## Ti2Ni-type Mg<sub>2</sub>Pd, structure optimized with r2SCAN
PBEsol + Boltzmann transport with a constant mean free path results
remark: not checked against measurements
transverse orbital magnetoresistance Δρ/ρ (averaged over three axes, with field times mean free path at 100 T nm): 13 %
transverse orbital magnetoresistance Δρ/ρ (averaged over three axes, with field times mean free path at 1000 T nm): 200 %
longitudinal orbital magnetoresistance Δρ/ρ (averaged over three axes, with field times mean free path at 100 T nm): 6.5 %
longitudinal orbital magnetoresistance Δρ/ρ (averaged over three axes, with field times mean free path at 1000 T nm): 57 %